formula, space group, system, theory, remark, result
Nb2Ta2HfC5, "C2/m, No. 12", -, DFT-HSE06, -, density of states N(E) averaged over approximately E_F ± 0.2 eV 0.257 states/eV per atom
Nb2HfSi2, "P4/mbm, No. 127", "(100) slab, thickness t = 6.8 Å", MS0, -, density of states N(E) averaged over approximately E_F ± 0.2 eV 0.988 states/eV per atom
RuCuBr6, "C2/m, No. 12", "atomically thin sheet, layer count 2", DFT (LDA), -, density of states N(E) averaged over approximately E_F ± 0.2 eV 0.962 states/eV per atom; spin polarization ratio near the Fermi energy -18.87 %; largest local spin magnetic moment μ_spin 0.973 μ_B
CrMo4W4, "Fmmm, No. 69", "(110) slab, thickness t = 8.0 Å", DFT-r2SCAN, -, density of states N(E) averaged over approximately E_F ± 0.2 eV 0.933 states/eV per atom
AgScAs2, "P4/nmm, No. 129", "(101) slab, thickness t = 10.7 Å", HSEsol, -, density of states N(E) averaged over approximately E_F ± 0.2 eV 0.262 states/eV per atom
Ba2Au2Sn, Immm, -, r²SCAN+SOC, -, density of states N(E) averaged over approximately E_F ± 0.2 eV 0.286 states/eV per atom
Zn2La3, "I4/mmm, No. 139", "(101) slab, thickness t = 3.7 Å", DFT-HSE06, -, density of states N(E) averaged over approximately E_F ± 0.2 eV 1.222 states/eV per atom
Rh2NdB2C, "I4/mmm, No. 139", -, DFT-r2SCAN, -, density of states N(E) averaged over approximately E_F ± 0.2 eV 1.079 states/eV per atom; spin polarization ratio near the Fermi energy 67.27 %; largest local spin magnetic moment μ_spin 2.847 μ_B
V2CSn MAX phase, -, "(11-20) slab, thickness t = 7.7 Å", DFT-HSE06, -, density of states N(E) averaged over approximately E_F ± 0.2 eV 0.416 states/eV per atom
NiV2Si2, "C2/m, No. 12", "(001) slab, thickness t = 7.6 Å", HSE03, -, density of states N(E) averaged over approximately E_F ± 0.2 eV 0.439 states/eV per atom
Fe, -, "(0001)-oriented film, ca. 8 Å thick, outermost iron exchanged for indium", LDA+SOC, -, density of states N(E) averaged over approximately E_F ± 0.2 eV 1.026 states/eV per atom; largest local spin magnetic moment μ_spin 0.700 μ_B; highest atom-resolved orbital moment m_L in absolute value 0.016 μ_B
InZnAuSc, "F-43m, No. 216", -, optB88-vdW, doubtful, density of states N(E) averaged over approximately E_F ± 0.2 eV 0.376 states/eV per atom; average Fermi velocity 7.040 10⁵ m/s
Zr6CO2, P-31m, "(10-10) surface, 14.6 Å film", r²SCAN+rVV10, -, density of states N(E) averaged over approximately E_F ± 0.2 eV 0.745 states/eV per atom
CrMoW, "P3m1, No. 156", "(11-20) slab, thickness t = 6.5 Å", DFT-r2SCAN, doubtful, density of states N(E) averaged over approximately E_F ± 0.2 eV 0.909 states/eV per atom
VMo2, Cmcm, "(010) surface, 19.5 Å film", DFT-HSE06, "doubtful: the k-mesh, or the interpolation on it, may be too coarse", density of states N(E) averaged over approximately E_F ± 0.2 eV 0.493 states/eV per atom
SnIn, "Pmmn, No. 59", "(001) slab, thickness t = 6.7 Å", DFT-PBEsol, -, density of states N(E) averaged over approximately E_F ± 0.2 eV 0.385 states/eV per atom
Cu3Ag5, "I4mm, No. 107", -, r²SCAN+SOC, -, density of states N(E) averaged over approximately E_F ± 0.2 eV 0.249 states/eV per atom
Al5Ru6Ti, "Cmmm, No. 65", "(010) slab, thickness t = 12.7 Å", r²SCAN+SOC, -, density of states N(E) averaged over approximately E_F ± 0.2 eV 0.816 states/eV per atom
HfScTe4, "P2/m, No. 10", -, HSE12, -, density of states N(E) averaged over approximately E_F ± 0.2 eV 0.288 states/eV per atom
LiC6, P6/mmm, "(10-10) surface, 11.2 Å film", WC, -, density of states N(E) averaged over approximately E_F ± 0.2 eV 0.285 states/eV per atom
Au4ScCa, "P4/mmm, No. 123", "(110) slab, thickness t = 10.1 Å", r²SCAN+rVV10+SOC, -, density of states N(E) averaged over approximately E_F ± 0.2 eV 0.539 states/eV per atom
CDW phase of 1T-TiSe2, -, "atomically thin sheet, layer count 2", rev-vdW-DF2, -, density of states N(E) averaged over approximately E_F ± 0.2 eV 0.190 states/eV per atom
NiRh, "I41/amd, No. 141", -, r²SCAN+SOC, "doubtful: a missing or small moment may come from starting with too little spin, or none", density of states N(E) averaged over approximately E_F ± 0.2 eV 1.527 states/eV per atom
SnPdBa, "P213, No. 198", "(110) slab, thickness t = 10.0 Å", DFT-PBEsol, -, density of states N(E) averaged over approximately E_F ± 0.2 eV 0.485 states/eV per atom